Calculated properties

compound, system, theory, remark, result
non-polar orthorhombic (Pbcn) HfO2 with C on 1.56% of the anion sites and compensating vacancies on 1.56% of the O sites, "stress-free, Hf32CO62 cell", DFT-PBEsol, not checked against measurements, theoretical band gap (counting any defect levels) 2.0 eV
van der Waals bilayer of monolayer H-MoTe2 on polar monolayer Ga2Te3 in the α-In2Se3 structure, "2×2 on √3×√3 cells, rotated by 30°, the polar layer strained to fit, the polar layer's dipole towards H-MoTe2, which lies on its fourfold side", HSE06 on r2SCAN+rVV10 geometries, not checked against measurements, theoretical band gap 0.7 eV
o-HfO2 (Pca2_1) anion-doped with S on 6.25% of the anion sublattice, "stress-free, Hf32O60S4 cell, uniform polarization reversal through the tetragonal structure", HSE06 on r2SCAN+rVV10 geometries, the tetragonal structure is distorted, theoretical band gap (at the transition state) 3.7 eV
α-PbO2-type TiO2 with 2 Sc for Ti and 1 W for Ti in 16 formula units, "lowest arrangement found, stress-free, space group P1", HSE06 on r2SCAN+rVV10 geometries, not checked against measurements; the α-PbO2-type cell's phonons weren't tested, theoretical band gap 4.2 eV
polar orthorhombic (Pca21) ZrO2 with Tb on 18.8% of the cation sites and compensating vacancies on 4.69% of the O sites, "stress-free, one quasi-random Zr26Tb6O61 cell", hybrid DFT (HSE06), not checked against measurements; the polar phase is strongly distorted; a more distorted form of the stress-free polar phase is lower; 4f levels left out, theoretical band gap (counting any defect levels) 5.0 eV
"titanium-doped HfO2 in the polar Pca2_1 phase, Ti on 6.25% of cation sites", "(111) film at -2% biaxial strain, one quasi-random Hf30Ti2O64 cell, uniform polarization reversal through the tetragonal structure", HSE06 on r2SCAN+rVV10 geometries, -, theoretical band gap (at the transition state) 4.8 eV
rock salt ZnO with Li on 4.17% of the cation sites and B on 4.17% of the cation sites, "stress-free, one quasi-random Zn44Li2B2O48 cell", HSE06 on r2SCAN+rVV10 geometries, this method missed its lab check, theoretical band gap (counting any defect levels) 2.9 eV
In-substituted wurtzite GaN (8.33% cation-site substitution), "(0001) film at +1% biaxial strain, one quasi-random Ga44In4N48 cell, uniform polarization reversal through the layered hexagonal structure", HSE06 on r2SCAN+rVV10 geometries, -, theoretical band gap (at the transition state) 2.9 eV
bilayer of GaSe-type GaInS2 (S-Ga-In-S from the bottom) in AbbA BccB stacking, "sites lettered from the bottom, anions in capitals", HSE06 on r2SCAN+rVV10 geometries, not checked against measurements, theoretical band gap 2.3 eV
Ca/Ta co-doped tetragonal Hf0.5Zr0.5O2 (P42/nmc) with 3.12% Ca and 6.25% Ta on the cation sites, "stress-free, one quasi-random Zr15Hf14Ta2CaO64 cell", hybrid DFT (HSE06), "not checked against measurements; the tetragonal cell is distorted, and is tetragonal only on average", theoretical band gap (counting any defect levels) 5.4 eV
polar orthorhombic (Pca21) ZrO2 with La on 6.25% of the cation sites and compensating vacancies on 1.56% of the O sites, "clamped to the polar phase's (001) plane at -2% biaxial strain, in its own lowest orientation, one quasi-random Zr30La2O63 cell", HSE06 on r2SCAN+rVV10 geometries, not checked against measurements, theoretical band gap (counting any defect levels) 5.0 eV
monoclinic (P21/c) Hf0.75Zr0.25O2 with Gd on 6.25% of the cation sites and compensating vacancies on 1.56% of the O sites, "stress-free, one quasi-random Hf23Zr7Gd2O63 cell", hybrid DFT (HSE06), not checked against measurements; 4f levels left out, theoretical band gap (counting any defect levels) 5.4 eV
anion-doped polar o-ZrO2 with 3.12% of the anion sites occupied by N and 1.56% of the O sites vacant as charge compensation, "clamped to the polar phase's (001) plane at -2% biaxial strain, in its own lowest orientation, Zr32O61N2 cell", r2SCAN+rVV10, not checked against measurements, theoretical band gap (counting any defect levels) 3.7 eV
vdW bilayer of In2S3 with α-In2Se3-type layers stacked AbBcA BaCcB and their four-coordinate sides pointing away from each other, "under a vertical pressure of 8 GPa, sites lettered from the bottom, anions in capitals", HSE06 on r2SCAN+rVV10 geometries, "not checked against measurements; a layer's own planes slip at some shifts, so it may keep its form only by symmetry", theoretical band gap 1.4 eV
"Ge- and Ce-codoped o-ZrO2 (Pca2₁), Ge at 3.12% and Ce at 3.12% of the cation sublattice", "stress-free, one quasi-random Zr30GeCeO64 cell, uniform polarization reversal through the tetragonal structure", HSE06 on r2SCAN+rVV10 geometries, -, theoretical band gap (at the transition state) 4.1 eV
polar orthorhombic (Pca21) Hf0.25Zr0.75O2 with Sc on 6.25% of the cation sites and compensating vacancies on 1.56% of the O sites, "stress-free, one quasi-random Zr23Hf7Sc2O63 cell, lowest unconstrained path found for polarization reversal in 32 formula units", HSE06 on r2SCAN+rVV10 geometries, -, theoretical band gap (at the transition state) 5.4 eV
t-Hf0.5Zr0.5O2:Tm (P42/nmc) with 18.8% Tm on the cation sublattice and 4.69% charge-compensating V_O on the O sublattice, "stress-free, one quasi-random Hf13Zr13Tm6O61 cell", DFT-PBEsol, not checked against measurements; nearer to cubic than to tetragonal; 4f levels left out, theoretical band gap (counting any defect levels) 3.9 eV
"Hf0.5Zr0.5O2 (monoclinic, P21/c) with an S anion-site fraction of 1.56%", "stress-free, one quasi-random Hf16Zr16O63S cell", HSE06 on r2SCAN+rVV10 geometries, not checked against measurements, theoretical band gap (counting any defect levels) 4.5 eV
bilayer of H-WSeTe (Te-W-Se from the bottom) on H-WSeTe (Se-W-Te from the bottom) in AbA CbC stacking, "sites lettered from the bottom, anions in capitals", rev-vdW-DF2 with spin-orbit coupling, not checked against measurements, theoretical band gap 1.0 eV
Pca2₁ ZrO2 with an uncompensated oxygen-vacancy concentration of 3.12% of the O sublattice, "clamped to the polar phase's (111) plane at +2% biaxial strain, in its own lowest orientation, Zr32O62 cell", DFT-PBEsol, not checked against measurements, theoretical band gap (counting any defect levels) 1.2 eV
wurtzite-type AlN with calcium substituted on 16.7% and hafnium on 16.7% of the cation sites, "(0001) film at -3% biaxial strain, one quasi-random Al32Ca8Hf8N48 cell, uniform polarization reversal through the layered hexagonal structure", HSE06 on r2SCAN+rVV10 geometries, -, theoretical band gap (at the transition state) 2.5 eV
Cd-doped BaZrO3 perovskite (1 Cd replacing Ba per 8 f.u.), "stress-free, space group Pm", HSE06 on r2SCAN+rVV10 geometries, not checked against measurements, theoretical band gap 4.7 eV
B3-type AlN with cation-site occupancies of 4.17% Be and 4.17% Sn, "stress-free, one quasi-random Al44Be2Sn2N48 cell", HSE06 on r2SCAN+rVV10 geometries, this method missed its lab check, theoretical band gap (counting any defect levels) 3.9 eV
rock-salt MgO with 1 Sc in place of Mg and 1 N in place of O in a 16 f.u. cell, "lowest arrangement found, stress-free, space group I4mm", DD-PBE0 on r2SCAN+rVV10 geometries, not checked against measurements, theoretical band gap 6.8 eV
perovskite (BaTiO3)_8 cell with In occupying 1 and Nb occupying 1 of the Ti positions, "lowest arrangement found, stress-free, space group Cm", HSE06 on r2SCAN+rVV10 geometries, not checked against measurements, theoretical band gap 3.6 eV
Hf-doped BaZrO3 perovskite (2 Hf replacing Zr per 8 f.u.), "one quasi-random cell, stress-free, space group Cmcm", DD-PBE0 on r2SCAN+rVV10 geometries, not checked against measurements; its symmetry isn't settled, theoretical band gap 5.2 eV
B3-type AlN with cation-site occupancies of 4.17% Zn and 4.17% Ge, "stress-free, one quasi-random Al44Zn2Ge2N48 cell", DFT (LDA), the same calculation in HSE06 missed its lab check, theoretical band gap (counting any defect levels) 2.1 eV
perovskite CaTiO3 with 2 Ca replaced by Na and 2 Ti by Nb in a supercell of 8 formula units, "one quasi-random cell, stress-free, space group P1", DFT (LDA), not checked against measurements, theoretical band gap 2.4 eV
monoclinic (P21/c) Hf0.5Zr0.5O2 with Sc on 3.12% of the cation sites and F on 1.56% of the anion sites, "stress-free, one quasi-random Zr16Hf15ScO63F cell", hybrid DFT (HSE06), not checked against measurements, theoretical band gap (counting any defect levels) 5.5 eV
wurtzite-type GaN with lithium substituted on 12.5% and hafnium on 25% of the cation sites, "stress-free, one quasi-random Ga30Hf12Li6N48 cell, uniform polarization reversal through the layered hexagonal structure", HSE06 on r2SCAN+rVV10 geometries, -, theoretical band gap (at the transition state) 2.6 eV